Compound; Space group; Functional; Remark; Enthalpy of mixing ΔH_mix from the P4/nmm end members HfTaSi and HfWSi [meV per atom]
Hf2 Si2 Ta1 W1; P-4m2; RPA@r2SCAN; doubtful: the cell and its end members may not have kept one structure; -33.42
Hf4 Si4 Ta3 W1; I-42m; PET-OMat-S (machine-learned potential); doubtful: the cell and its end members may not have kept one structure; -13.43